Calculated properties

- OH-terminated α-cristobalite SiO2(101), 4.9 single SiOH/nm², reaction O-WF5* + NH3 → O-WF4(NH2)* + HF (co-reactant's ligand exchange; following O-H* + WF6 → O-WF5* + HF; the grafted W is bonded to one O of the surface), 1.63 nm² slab cell: HSE06-D3(BJ)//r2SCAN+rVV10 (remark: not checked against measurements) adsorption energy before reaction (negative if bound) -0.73 eV, reaction energy (from the separated reactants to the separated products, at the best site found) 0.22 eV
- Si dangling bond back-bonded to two N and one O near the Si4O5N2/Si(001) interface, 1.9 Å into the amorphous Si4O5N2 from interface 1, total charge +1, reaction: Si-H + H on an anion → bare Si + H2: r2SCAN + transition-state theory with a kT/h prefactor (remark: one path at one site in one model; the bonds that change differ from those named; the reactants have a lower arrangement; not checked against measurements) log10 of the zero-point-corrected forward rate per second (at 125 °C) 4.5, log10 of the zero-point-corrected forward rate per second (at 400 °C) 8.2